Calculated properties

Calculations on a (100)-oriented NbNi6W surface (Pmm2, no. 25) with the study of a molecule's splitting in DFT (r2SCAN, on a path from the gas that only a learned potential relaxed) (remark: on the WNi3 side of (100)) yield a r²SCAN barrier height E_b for dissociative chemisorption of gaseous H2S of 0.00 eV. With DFT-r2SCAN, we obtain for a (114)-oriented Cu3Pt4Si surface (I4/mmm, no. 139) (remark: on (114), with the saddle 0.70 eV below the gas) a r²SCAN barrier height E_b for dissociative chemisorption of gaseous H2S of 0.00 eV.